DFT results

- AgAl2CuO4 in No. 164, superlattice period 2 + 2: M11-L calculated energy gap 0.73 eV
- CHf2N3Nb2 in No. 47: LAK density of states N(E) averaged over approximately EF ± 0.2 eV 0.363 states/eV per atom
- FLiO4SZn in No. 15: r²SCAN formation enthalpy -1.96 eV atom⁻¹
- TiNb2CN2 in I4/mmm: r²SCAN formation enthalpy -1.21 eV atom⁻¹